Calculated properties

We ran rev-vdW-DF2 on diffusion of the interstitial O in bulk Al3Sc (remark: the same calculation in r2SCAN missed its lab check) and found that its migration barrier is 0.50 eV. When chromium diffusion by exchange with a vacancy in Ni2Al3 (P-3m1, trigonal) (substituting for Al, as a complex with a vacant Al site) is calculated with optB86b-vdW on r2SCAN geometries (remark: not checked against measurements; an upper bound; activation energies built on it missed their lab check), the migration barrier (within the (001) plane) is 0.61 eV, the upper bound on the migration barrier (in all three dimensions) is 1.11 eV and the top of the highest hop in which the guest moves (above the lowest guest-vacancy pair) is 0.61 eV. When ruthenium diffusion by exchange with a vacancy in NbAl3 (I4/mmm, tetragonal) (initial configuration Ru on Al site plus V(Al), ground-state pair has Ru shifted to the Nb site) is calculated with optB86b-vdW on r2SCAN geometries (remark: not checked against measurements; activation energies built on it missed their lab check), the migration barrier (within the (001) plane) is 1.01 eV, the upper bound on the migration barrier (in all three dimensions) is 1.54 eV and the top of the highest hop in which the guest moves (above the lowest guest-vacancy pair) is 1.01 eV. We ran RPBE on diffusion of the interstitial N along the (112)[1-10] symmetric tilt grain boundary in C11b WSi2 (remark: not checked against measurements) and found that its migration barrier (along [1-10]) is 0.95 eV, its migration barrier (along [11-1]) is 1.07 eV, its migration barrier in the easiest direction minus the bulk's is 0.13 eV and its migration barrier in the easiest direction minus the bulk's, plus the segregation energy is -1.15 eV. We ran PBEsol on r2SCAN geometries on Ge migration by the interstitial mechanism in TaN (P-6m2) (remark: not checked against measurements) and found that its migration barrier (within the (001) plane) is 3.30 eV, its upper bound on the migration barrier (in all three dimensions) is 5.50 eV, its solution energy at the highest saddle (against bulk Ge) is 13.21 eV, its energy of the true interstitial above the lowest form, where it takes a host atom's site is 2.64 eV and its migration barrier as a true interstitial, never resting on a host atom's site is 1.64 eV. We ran PBEsol on r2SCAN geometries on Ag migration by the vacancy mechanism in IrAl (Pm-3m) (on Ir's site, paired with a vacancy of Ir) (remark: not checked against measurements; an upper bound; activation energies built on it missed their lab check) and found that its migration barrier (in all three dimensions) is 4.58 eV and its top of the highest hop in which the guest moves (above the lowest guest-vacancy pair) is 2.75 eV. When tin diffusion by exchange with a vacancy in HfC (Fm-3m, cubic) (substituting for C, as a complex with a vacant C site) is calculated with optB86b-vdW on r2SCAN geometries (remark: not checked against measurements; activation energies built on it missed their lab check), the migration barrier (in all three dimensions) is 3.57 eV and the top of the highest hop in which the guest moves (above the lowest guest-vacancy pair) is 2.73 eV.